Calculations on Sr2Zn2BiAsF2 [Imma] with SevenNet-0 (machine-learned potential) yield a volume of 22 Å³ per atom.
Calculations on LaZnSi [I-4m2] with DFT (PBEsol) yield a C33 of 181.7 GPa, a C44 of 61.70 GPa, a polycrystalline Poisson's ratio ν (Hill average) of 0.212, a longitudinal sound speed in the polycrystalline material of 5.202 km s⁻¹, a transverse acoustic velocity vT in polycrystalline form of 3.145 km s⁻¹ and a Debye temperature from elastic constants of 371.9 K.
Calculations on the (11-20) face of RuRhCoAl [P3m1] (thickness t = 8.2 Å) with DFT (PBEsol) yield a surface energy σ of 2.5 J/m^2.
Calculations on a neutral Zr interstitial in ZrP [R3m] (28-atom cell) with SCAN yield a N(E) within ~0.4 eV of EF of 0.334 states/eV per atom.